{"compound": "Al(CH3)2I on the Al-terminated (110) surface of Al3Ti", "method": "rev-vdW-DF2", "remark": "an adsorbate has partly split; some starts fell apart, so it may be short-lived", "minimum bond length from adsorbed-species aluminum to surface titanium [Å]": 2.92, "shortest Al(adsorbate)–Al(surface) bond length [Å]": 2.97, "minimum bond length from adsorbed-species iodine to surface aluminum [Å]": 2.91, "intra-adsorbate Al–C bond length [Å]": 2.00, "intra-adsorbate Al–I bond length [Å]": 3.11}
{"compound": "Al(CH3)ClI on Al-terminated gamma-TiAl(110)", "method": "rev-vdW-DF2", "remark": "some starts fell apart, so it may be short-lived", "minimum bond length from adsorbed-species aluminum to surface titanium [Å]": 2.79, "shortest Al(adsorbate)–Al(surface) bond length [Å]": 2.91, "minimum bond length from adsorbed-species chlorine to surface aluminum [Å]": 2.33, "minimum bond length from adsorbed-species iodine to surface aluminum [Å]": 2.71, "intra-adsorbate Al–C bond length [Å]": 1.98, "intra-adsorbate C–H bond length [Å]": 1.10}